First-principles data

formula; space group; case; functional; photodiode 3 dB bandwidth [GHz]; QE at 580 nm [%]; efficiency-bandwidth product [GHz]; photodiode saturation current density [A/cm²]
Bi3Ca2O12PaSr2; P1, no. 1; wavelength: 580, thickness: 600, diameter: 10, bias: 0.5, gap: HSE06, bands: semilocal; a photodiode's simulation (drift-diffusion, with HSE06's gap and AMSET on r2SCAN's bands); 8.60; 100; 8.59; 2579.5